Relaxed structures from a DFT study of La on Zr's site next to Sr on Hf's site in HfZrO4 (Pc)

They can include metastable forms and reference structures, such as a clean host or a free molecule. Learned potentials proposed many of the starting structures, and made any amorphous part.

A periodic cell (Hf23LaO96SrZr23, charge -3), relaxed in DD-r2SCAN (20.5% exact exchange):
144
Lattice="-5.2573 -10.0683 5.0593 -5.2122 5.0342 -10.1186 5.2723 -5.0342 -10.1186" pbc="T T T"
Zr -0.11 -1.174 -17.658
O -1.324 -4.865 -16.445
O -1.341 0.21 -16.38
O -3.26 -2.912 -15.781
O -0.599 -2.116 -15.721
Hf -2.405 -6.211 -15.176
Hf -2.391 -1.187 -15.158
Hf 0.231 -3.858 -15.13
O -1.264 -4.751 -13.966
O -3.818 -5.261 -13.91
O -3.788 -0.202 -13.903
O -1.174 0.21 -13.895
O -1.997 -7.287 -13.463
O 0.734 -2.839 -13.352
O -4.544 -7.921 -13.335
O -4.526 -2.9 -13.326
O -1.928 -2.113 -13.281
Zr -2.775 -8.913 -12.665
Zr -2.737 1.171 -12.652
La -0.007 -6.349 -12.566
Zr -5.363 -6.228 -12.639
Zr -2.728 -3.877 -12.642
Zr 2.534 -3.835 -12.581
Zr -0.119 -1.172 -12.648
O -3.972 -10.253 -11.361
O -1.346 -9.868 -11.388
O -4.016 -5.212 -11.379
O 4.037 -4.713 -11.45
O -3.981 -0.2 -11.387
O -1.355 0.213 -11.372
O 1.249 -4.935 -11.349
O -1.461 -4.801 -11.283
O -3.333 -7.878 -10.837
O -5.924 -7.197 -10.786
O -3.327 -2.84 -10.797
O 1.941 -2.732 -10.798
O -5.937 -2.186 -10.832
O -0.684 -2.129 -10.816
O -3.231 2.125 -10.802
O -0.779 -7.253 -10.489
Hf -2.419 -11.237 -10.115
Hf 0.208 -8.963 -10.105
Hf -5.042 -8.9 -10.114
Sr 2.748 -6.31 -10.066
Hf -2.457 -6.196 -10.07
Hf -5.052 -3.863 -10.131
Hf 0.183 -3.806 -10.071
Hf -2.42 -1.163 -10.134
Hf -5.028 1.152 -10.138
O -3.807 -10.245 -8.861
O -3.855 -5.219 -8.866
O -6.44 -4.839 -8.872
O -3.811 -0.211 -8.857
O -6.445 0.206 -8.875
O -1.204 0.206 -8.866
O -1.209 -9.871 -8.825
O -1.238 -4.814 -8.833
O 4.113 -4.775 -8.75
O 1.288 -5.093 -8.727
O -1.906 -12.203 -8.3
O -4.533 -7.912 -8.297
O 0.786 -7.886 -8.333
O -7.151 -7.187 -8.294
O -4.552 -2.883 -8.311
O 0.73 -2.778 -8.286
O -7.16 -2.15 -8.304
O -1.907 -2.147 -8.329
O -4.531 2.166 -8.333
O -1.976 -7.128 -8.143
O 3.386 -7.219 -7.928
Zr -0.146 -11.258 -7.561
Zr -2.761 -8.891 -7.567
Zr -5.387 -6.214 -7.616
Zr -0.13 -6.187 -7.606
Zr -8.012 -3.853 -7.591
Zr 2.494 -3.864 -7.576
Zr -2.752 -3.849 -7.618
Zr -5.379 -1.174 -7.59
Zr -0.147 -1.146 -7.589
Zr -2.785 1.181 -7.595
Zr 2.487 -8.914 -7.529
O -3.957 -5.259 -6.371
O -6.622 -4.87 -6.361
O 1.243 -10.258 -6.311
O -4.009 -10.222 -6.323
O -1.37 -9.857 -6.3
O -9.189 -5.265 -6.315
O 1.264 -5.255 -6.269
O -1.35 -4.827 -6.323
O -4.011 -0.184 -6.327
O -1.395 0.202 -6.327
O -3.307 -2.845 -5.872
O -5.903 -7.192 -5.756
O -8.59 -2.854 -5.804
O 1.939 -2.866 -5.755
O -5.952 -2.205 -5.796
O -0.682 -2.175 -5.781
O -3.321 2.209 -5.805
O -0.675 -12.196 -5.716
O -3.305 -7.922 -5.714
O -0.646 -7.216 -5.741
Hf -5.039 -3.923 -5.165
Hf 0.17 -13.961 -5.062
Hf -5.065 -8.896 -5.053
Hf -7.675 -6.214 -5.073
Hf -2.395 -6.232 -5.104
Hf 0.206 -3.866 -5.063
Hf -2.422 -1.177 -5.069
Hf -2.425 -11.2 -5.026
Hf 0.194 -8.909 -5.026
O -3.825 -5.384 -3.859
O -3.695 -0.065 -3.86
O -3.824 -10.23 -3.799
O -1.197 -9.858 -3.77
O -9.059 -5.235 -3.809
O -6.435 -4.873 -3.842
O -1.178 -4.882 -3.827
O -1.16 0.158 -3.834
O -4.411 -3.06 -3.519
O 0.738 -2.871 -3.288
O -1.92 -2.189 -3.284
O -1.94 -12.193 -3.205
O -4.577 -7.959 -3.189
O -7.176 -7.198 -3.242
O -1.919 -7.209 -3.246
Zr -5.398 -6.23 -2.56
Zr -2.8 -3.946 -2.61
Zr -2.772 -8.886 -2.515
Zr -0.147 -6.225 -2.532
Zr -0.155 -1.185 -2.526
O -4.023 -10.27 -1.252
O -1.411 -9.887 -1.252
O -3.993 -5.368 -1.284
O -1.401 -4.882 -1.271
O -3.632 -2.953 -1.049
O -0.59 -2.292 -0.848
O -3.311 -7.938 -0.669
O -5.961 -7.209 -0.688
Hf -2.46 -11.236 0.001
Hf -5.08 -8.903 0.001
Hf -2.455 -6.217 -0.012
O -3.823 -10.246 1.26
O -3.852 -5.236 1.252
O -4.574 -7.904 1.809

A periodic cell (Hf23LaO96SrZr23, net moment 1 μB), relaxed in r2SCAN:
144
Lattice="-5.2808 -10.1022 5.078 -5.2348 5.0511 -10.1561 5.2962 -5.0511 -10.1561" pbc="T T T"
La -0.059 -1.24 -17.789
O -1.491 -5.087 -16.585
O -1.361 0.285 -16.391
O -1.578 -2.47 -16.201
O -3.018 -2.755 -16.044
Hf -2.427 -6.278 -15.199
Sr 0.146 -3.816 -15.216
Hf -2.465 -0.891 -15.101
O -3.872 -5.268 -13.987
O -1.325 -4.97 -13.859
O -3.842 -0.101 -13.9
O -1.17 0.258 -13.919
O -4.471 -2.844 -13.512
O -1.847 -2.153 -13.479
O -4.569 -7.951 -13.403
O -1.889 -7.294 -13.436
O 0.79 -2.832 -13.119
Zr -2.736 -8.915 -12.676
Zr -5.376 -6.257 -12.656
Zr -0.116 -6.239 -12.697
Zr -2.743 -3.88 -12.72
Zr 2.499 -3.866 -12.683
Zr -0.116 -1.155 -12.624
Zr -2.751 1.268 -12.617
O -1.338 -9.893 -11.418
O -3.992 -5.207 -11.432
O 1.241 -5.228 -11.391
O 3.908 -4.853 -11.45
O -1.358 -4.829 -11.375
O -4.002 -0.195 -11.438
O -1.385 0.207 -11.386
O -3.935 -10.154 -11.319
O -3.325 -7.817 -10.87
O -0.691 -7.238 -10.863
O -3.319 -2.854 -10.887
O -5.943 -2.204 -10.903
O -5.93 -7.183 -10.808
O -0.669 -2.153 -10.801
O -3.337 2.203 -10.841
O 1.998 -2.92 -10.73
Hf -2.414 -11.248 -10.167
Hf 0.211 -8.948 -10.23
Hf 2.771 -6.182 -10.24
Hf -5.054 -3.88 -10.157
Hf -2.439 -1.185 -10.158
Hf -5.08 1.125 -10.201
Hf -5.021 -8.853 -10.116
Hf -2.402 -6.185 -10.147
Hf 0.195 -3.86 -10.146
O 3.937 -4.77 -8.962
O -1.148 -9.851 -8.86
O 1.39 -5.259 -8.871
O -3.809 -5.248 -8.897
O -6.449 -4.855 -8.903
O -1.198 -4.82 -8.862
O -3.846 -0.313 -8.95
O -6.477 0.135 -8.941
O -1.196 0.189 -8.889
O -3.814 -10.291 -8.846
O 3.037 -7.346 -8.549
O -1.91 -12.262 -8.365
O 0.785 -7.917 -8.365
O -7.177 -2.213 -8.401
O -4.594 1.885 -8.374
O -4.515 -7.914 -8.301
O -7.188 -7.178 -8.316
O -1.856 -7.211 -8.317
O -4.562 -2.938 -8.307
O 0.704 -2.889 -8.288
O -1.926 -2.166 -8.316
Zr 2.516 -9.114 -7.691
Zr -0.164 -11.307 -7.611
Zr -2.755 -8.919 -7.593
Zr -5.393 -6.2 -7.626
Zr -0.141 -6.158 -7.604
Zr -8.039 -3.866 -7.632
Zr -2.771 -3.857 -7.594
Zr 2.482 -3.85 -7.625
Zr -5.376 -1.209 -7.605
Zr -0.152 -1.168 -7.612
Zr -2.787 1.126 -7.649
O 1.157 -10.158 -6.357
O -3.884 -0.333 -6.417
O -4.022 -10.283 -6.292
O -1.443 -9.942 -6.307
O -4.004 -5.27 -6.341
O -9.288 -5.241 -6.347
O 1.242 -5.199 -6.294
O -6.644 -4.85 -6.348
O -1.369 -4.879 -6.33
O -1.359 0.231 -6.327
O -3.34 2.415 -6.029
O -0.707 -12.272 -5.765
O -3.298 -7.924 -5.759
O -0.584 -7.273 -5.812
O -5.955 -7.248 -5.82
O -8.649 -2.827 -5.844
O -5.951 -2.23 -5.762
O -0.711 -2.163 -5.787
O -3.29 -2.927 -5.728
O 1.932 -2.853 -5.731
Hf 0.173 -13.979 -5.089
Hf -5.084 -8.92 -5.065
Hf -7.673 -6.206 -5.091
Hf -2.425 -6.23 -5.076
Hf -5.06 -3.896 -5.075
Hf -2.466 -1.153 -5.079
Hf -2.479 -11.304 -5.04
Hf 0.07 -9.008 -5.01
Hf 0.163 -3.805 -5.05
O -9.008 -5.137 -3.883
O -3.853 -10.301 -3.793
O -1.231 -9.926 -3.788
O -3.805 -5.286 -3.825
O -6.424 -4.896 -3.814
O -1.188 -4.882 -3.824
O -1.206 0.192 -3.826
O -3.788 -0.269 -3.72
O -4.565 -7.95 -3.259
O -1.898 -7.262 -3.29
O -7.2 -7.239 -3.315
O -4.584 -2.919 -3.26
O -1.959 -12.219 -3.171
O 0.691 -2.853 -3.227
O -1.902 -2.192 -3.248
Zr -2.794 -3.869 -2.571
Zr -2.801 -8.936 -2.526
Zr -5.421 -6.262 -2.547
Zr -0.15 -6.238 -2.545
Zr -0.161 -1.153 -2.536
O -4.033 -10.301 -1.255
O -1.397 -9.893 -1.258
O -4.026 -5.259 -1.286
O -1.413 -4.881 -1.292
O -3.402 -2.848 -0.8
O -3.359 -7.931 -0.732
O -5.961 -7.212 -0.696
O -0.731 -2.168 -0.641
Hf -2.464 -11.252 0
Hf -5.11 -8.929 -0.007
Hf -2.452 -6.264 -0.042
O -3.879 -5.308 1.224
O -3.855 -10.282 1.258
O -4.6 -7.943 1.822

A periodic cell (Hf23LaO96SrZr23, charge -1), relaxed in r2SCAN:
144
Lattice="-5.2808 -10.1022 5.078 -5.2348 5.0511 -10.1561 5.2962 -5.0511 -10.1561" pbc="T T T"
La -0.03 -1.252 -17.775
O -1.5 -5.054 -16.626
O -1.351 0.286 -16.388
O -1.579 -2.465 -16.163
O -3.032 -2.728 -16.062
Hf -2.43 -6.242 -15.235
Sr 0.156 -3.821 -15.223
Hf -2.466 -0.88 -15.102
O -3.868 -5.265 -13.983
O -1.328 -4.957 -13.872
O -3.85 -0.105 -13.902
O -1.176 0.263 -13.916
O -4.472 -2.848 -13.508
O -1.857 -2.142 -13.464
O -4.561 -7.944 -13.398
O -1.889 -7.28 -13.448
O 0.786 -2.843 -13.112
Zr -2.721 -8.899 -12.671
Zr -5.373 -6.255 -12.656
Zr -0.119 -6.228 -12.698
Zr -2.746 -3.878 -12.72
Zr 2.505 -3.878 -12.67
Zr -0.116 -1.163 -12.619
Zr -2.753 1.269 -12.623
O -1.334 -9.892 -11.416
O -3.996 -5.198 -11.429
O 1.248 -5.244 -11.382
O 3.92 -4.859 -11.442
O -1.357 -4.825 -11.381
O -4.006 -0.188 -11.44
O -1.382 0.205 -11.384
O -3.914 -10.137 -11.301
O -3.329 -7.803 -10.87
O -0.695 -7.233 -10.862
O -3.317 -2.851 -10.885
O -5.943 -2.206 -10.909
O -3.321 2.209 -10.856
O -5.929 -7.182 -10.807
O -0.659 -2.164 -10.793
O 2.006 -2.923 -10.726
Hf -2.412 -11.244 -10.16
Hf 0.207 -8.926 -10.179
Hf 2.821 -6.219 -10.198
Hf -5.056 -3.871 -10.15
Hf -2.431 -1.189 -10.158
Hf -5.08 1.133 -10.208
Hf -5.019 -8.853 -10.114
Hf -2.403 -6.179 -10.141
Hf 0.208 -3.88 -10.141
O 3.968 -4.753 -8.954
O -3.832 -0.321 -8.95
O -6.459 0.122 -8.965
O -1.183 -9.888 -8.87
O 1.421 -5.28 -8.862
O -3.809 -5.24 -8.896
O -6.445 -4.858 -8.902
O -1.174 -4.849 -8.865
O -1.184 0.183 -8.888
O -3.831 -10.302 -8.838
O 3.264 -7.352 -8.576
O -1.91 -12.278 -8.356
O -7.169 -2.222 -8.409
O -4.536 1.898 -8.414
O 0.694 -7.971 -8.344
O -4.532 -7.921 -8.295
O -7.188 -7.173 -8.315
O -1.915 -7.204 -8.312
O -4.556 -2.935 -8.304
O 0.717 -2.897 -8.293
O -1.914 -2.178 -8.322
Zr 2.518 -9.001 -7.752
Zr -2.772 1.127 -7.655
Zr -0.151 -11.291 -7.609
Zr -2.758 -8.92 -7.596
Zr -5.389 -6.198 -7.626
Zr -0.112 -6.249 -7.627
Zr -8.037 -3.862 -7.632
Zr -2.755 -3.869 -7.593
Zr 2.493 -3.864 -7.631
Zr -5.382 -1.196 -7.617
Zr -0.141 -1.177 -7.615
O -3.878 -0.328 -6.424
O -4.021 -10.286 -6.285
O 1.169 -10.16 -6.348
O -1.439 -9.938 -6.309
O -4.004 -5.266 -6.338
O -9.279 -5.239 -6.349
O 1.246 -5.207 -6.303
O -1.369 -4.887 -6.334
O -6.637 -4.842 -6.346
O -1.349 0.226 -6.328
O -3.343 2.42 -6.043
O -0.698 -12.266 -5.76
O -3.296 -7.925 -5.755
O -0.586 -7.268 -5.787
O -5.947 -7.244 -5.821
O -8.639 -2.819 -5.847
O -5.948 -2.207 -5.765
O -0.709 -2.17 -5.8
O -3.289 -2.923 -5.735
O 1.937 -2.858 -5.74
Hf 0.184 -13.976 -5.087
Hf -5.078 -8.915 -5.062
Hf -7.665 -6.203 -5.09
Hf -2.421 -6.224 -5.08
Hf -5.058 -3.879 -5.076
Hf 0.16 -3.822 -5.071
Hf -2.462 -1.152 -5.085
Hf -2.471 -11.306 -5.039
Hf 0.079 -9.013 -5.02
O -8.99 -5.127 -3.88
O -3.845 -10.299 -3.791
O -1.225 -9.924 -3.79
O -3.8 -5.274 -3.822
O -6.412 -4.888 -3.814
O -1.187 -4.879 -3.827
O -1.206 0.192 -3.829
O -3.787 -0.27 -3.723
O -4.561 -7.945 -3.257
O -1.902 -7.256 -3.286
O -7.181 -7.237 -3.322
O -4.581 -2.909 -3.256
O 0.704 -2.848 -3.257
O -1.903 -2.197 -3.273
O -1.955 -12.218 -3.17
Zr -2.793 -3.862 -2.561
Zr -2.797 -8.932 -2.525
Zr -5.412 -6.246 -2.539
Zr -0.153 -6.238 -2.549
Zr -0.156 -1.159 -2.547
O -4.031 -10.304 -1.255
O -1.4 -9.894 -1.256
O -4.028 -5.254 -1.274
O -1.417 -4.889 -1.302
O -3.387 -2.86 -0.773
O -3.359 -7.931 -0.732
O -5.963 -7.216 -0.698
O -0.707 -2.189 -0.738
Hf -2.465 -11.257 -0.002
Hf -5.108 -8.926 -0.006
Hf -2.456 -6.255 -0.04
O -3.864 -5.301 1.228
O -3.847 -10.273 1.253
O -4.598 -7.936 1.82

A periodic cell (Hf23LaO96SrZr23, charge -3), relaxed in r2SCAN:
144
Lattice="-5.2808 -10.1022 5.078 -5.2348 5.0511 -10.1561 5.2962 -5.0511 -10.1561" pbc="T T T"
Zr -0.107 -1.178 -17.725
O -1.331 -4.88 -16.503
O -1.348 0.211 -16.438
O -3.275 -2.918 -15.838
O -0.602 -2.126 -15.776
Hf -2.413 -6.231 -15.235
Hf 0.233 -3.871 -15.187
Hf -2.4 -1.191 -15.215
O -3.83 -5.281 -13.963
O -1.265 -4.763 -14.017
O -3.8 -0.206 -13.954
O -1.175 0.214 -13.946
O -2.006 -7.309 -13.515
O -4.565 -7.949 -13.386
O -4.548 -2.911 -13.376
O 0.733 -2.853 -13.399
O -1.94 -2.118 -13.33
Zr -2.785 -8.943 -12.714
Zr -5.385 -6.249 -12.688
Zr -2.738 -3.891 -12.692
Zr -0.118 -1.175 -12.698
Zr -2.748 1.175 -12.701
La -0.008 -6.369 -12.614
Zr 2.549 -3.85 -12.63
O 4.054 -4.726 -11.488
O -3.992 -10.287 -11.401
O -1.353 -9.9 -11.427
O -4.035 -5.23 -11.419
O 1.253 -4.954 -11.388
O -4.001 -0.202 -11.426
O -1.363 0.215 -11.411
O -1.469 -4.819 -11.323
O -3.348 -7.902 -10.876
O -5.963 -2.195 -10.869
O -0.687 -2.139 -10.854
O -5.951 -7.224 -10.824
O -3.34 -2.847 -10.833
O 1.952 -2.741 -10.833
O -3.246 2.136 -10.84
O -0.784 -7.282 -10.529
Hf -2.427 -11.275 -10.155
Hf -5.062 -8.93 -10.154
Hf -5.072 -3.876 -10.172
Hf -2.428 -1.166 -10.173
Hf -5.049 1.156 -10.178
Hf 0.212 -8.995 -10.146
Sr 2.764 -6.331 -10.105
Hf -2.465 -6.218 -10.109
Hf 0.186 -3.817 -10.109
O -3.82 -10.283 -8.895
O -1.211 -9.902 -8.856
O -3.867 -5.238 -8.899
O -6.463 -4.852 -8.905
O -1.237 -4.828 -8.866
O -3.824 -0.215 -8.89
O -6.47 0.21 -8.908
O -1.205 0.21 -8.898
O 1.299 -5.111 -8.759
O 4.137 -4.79 -8.783
O 0.788 -7.912 -8.367
O -1.919 -2.151 -8.359
O -4.555 2.171 -8.366
O -1.919 -12.242 -8.331
O -4.556 -7.941 -8.329
O -7.186 -7.209 -8.325
O -4.576 -2.895 -8.341
O 0.73 -2.789 -8.316
O -7.196 -2.154 -8.335
O -1.985 -7.151 -8.176
O 3.399 -7.242 -7.956
Zr -0.146 -11.296 -7.591
Zr -2.772 -8.922 -7.598
Zr 2.498 -8.946 -7.559
Zr -5.41 -6.234 -7.647
Zr -0.129 -6.207 -7.636
Zr -8.045 -3.865 -7.622
Zr -2.763 -3.861 -7.649
Zr 2.508 -3.876 -7.605
Zr -5.402 -1.176 -7.623
Zr -0.147 -1.148 -7.619
Zr -2.797 1.185 -7.626
O -3.977 -5.278 -6.392
O -6.654 -4.886 -6.381
O -4.029 -10.258 -6.344
O 1.246 -10.292 -6.333
O -1.378 -9.889 -6.32
O -9.232 -5.283 -6.335
O 1.268 -5.274 -6.289
O -1.358 -4.842 -6.344
O -4.032 -0.185 -6.346
O -1.405 0.204 -6.347
O -3.321 -2.853 -5.888
O -5.929 -7.219 -5.775
O -0.65 -7.243 -5.76
O -8.627 -2.861 -5.824
O 1.948 -2.873 -5.774
O -5.978 -2.214 -5.816
O -0.685 -2.184 -5.799
O -3.336 2.22 -5.825
O -0.676 -12.239 -5.735
O -3.32 -7.945 -5.734
Hf -5.061 -3.934 -5.188
Hf 0.174 -14.008 -5.084
Hf -5.086 -8.926 -5.075
Hf -2.404 -6.253 -5.125
Hf -7.708 -6.234 -5.094
Hf 0.209 -3.878 -5.085
Hf -2.431 -1.181 -5.091
Hf -2.433 -11.237 -5.047
Hf 0.196 -8.939 -5.047
O -3.837 -5.407 -3.874
O -6.461 -4.887 -3.857
O -3.708 -0.067 -3.874
O -3.836 -10.267 -3.812
O -1.197 -9.889 -3.783
O -9.096 -5.255 -3.824
O -1.179 -4.895 -3.841
O -1.161 0.161 -3.847
O -4.441 -3.076 -3.527
O -7.212 -7.22 -3.253
O -1.93 -7.232 -3.258
O 0.737 -2.883 -3.301
O -1.936 -2.192 -3.296
O -1.951 -12.232 -3.218
O -4.6 -7.987 -3.202
Zr -5.422 -6.25 -2.574
Zr -2.813 -3.959 -2.624
Zr -2.783 -8.916 -2.527
Zr -0.146 -6.245 -2.544
Zr -0.153 -1.189 -2.54
O -4.043 -10.306 -1.253
O -1.419 -9.919 -1.253
O -4.013 -5.389 -1.287
O -1.411 -4.897 -1.274
O -3.646 -2.963 -1.051
O -0.592 -2.303 -0.852
O -3.326 -7.963 -0.668
O -5.988 -7.236 -0.688
Hf -2.469 -11.273 -0.001
Hf -5.101 -8.932 -0.001
Hf -2.465 -6.237 -0.016
O -3.836 -10.283 1.265
O -3.867 -5.256 1.255
O -4.599 -7.933 1.816
